DFT results

Q: What does PBEsol give for ordered Mg0.5Zn0.5PbAs2 (I-4)?
A: The bulk modulus is 50 GPa.

Task: estimate the HSE06 result for CuCoP (copper cobalt phosphide) (F-43m) (remark: doubtful: a missing or small moment may come from starting with too little spin, or none).
Answer: formation energy from the elements 0.07 eV per atom

Task: estimate the PBEsol result for Hf2TiAl intermetallic (Fm-3m).
Answer: density of states within about 0.2 eV of the Fermi energy 1.248 states/eV per atom, mean carrier speed at the Fermi energy 2.220 10⁵ m/s, spin polarization P close to the Fermi level 12.45 %, VRH shear modulus G 27.27 GPa, Young's modulus (Voigt–Reuss–Hill average) 75.68 GPa and elastic stiffness constant C11 120.1 GPa

Q: What does r²SCAN give for hexagonal Ga2S3 (P61) (-2% biaxial strain in the (0001) plane)?
A: The strain energy per atom is 4.551 meV atom⁻¹ and the ⟨σ∥⟩ (tension positive) is -1.778 GPa.

Q: What does rSCAN give for Ga2Sb (P63/mmc)?
A: The density of states within about 0.4 eV of the Fermi energy is 0.331 states/eV per atom.

Q: What does r²SCAN give for KLiPdCl6 (potassium lithium palladium chloride) (P312)?
A: The theoretical minimum direct band gap is 1.783 eV.

Task: estimate the rev-vdW-DF2 result for SrAl2PtPb intermetallic (Fmm2).
Answer: atomic volume 23.6 Å3/atom

Task: estimate the LDA result for Y2PdCd intermetallic (P4/mmm).
Answer: density of states within about 0.2 eV of the Fermi energy 0.620 states/eV per atom and mean carrier speed at the Fermi energy 4.641 10⁵ m/s

Task: estimate the SevenNet-l3i5 (machine-learned potential) result for CaAg5Si (P4/mmm) (remark: without LO-TO splitting).
Answer: ω_max(Γ) 240 1/cm

Q: What does r2SCAN+rVV10+SOC give for ordered RaSr0.5Ca0.5Br4 (C2/m) (+3% [010] uniaxial strain)?
A: The strain energy per atom is 1.566 meV atom⁻¹ and the σ_uniaxial (tensile > 0) is 0.491 GPa.

Task: estimate the MS0 result for ordered In0.5Ga0.5Y2As3 (Cm) (remark: doubtful: it includes the strain energy of another functional's geometry).
Answer: formation energy from the elements -0.90 eV per atom

Q: What does MACE-MPA-0 (machine-learned potential) give for Au3Zn (P-6m2)?
A: The formation energy from the elements is -0.08 eV per atom.

Task: estimate the r²SCAN result for GeMoO2 (R-3m) (-2% [11-20] uniaxial strain).
Answer: atomic volume 11.6 Å3/atom

Q: What does PBEsol give for Mg4NbO5 (I4/m)?
A: The min. optical phonon freq. at Γ (imag. as negative) is 188.6 1/cm.

Task: estimate the HSE06 result for Li2PbI4 (C2/m).
Answer: theoretical energy gap 3.36 eV

Task: estimate the LDA result for TaNbMo8 (Cmmm) (+2% biaxial strain in the (001) plane).
Answer: theoretical energy gap 0.00 eV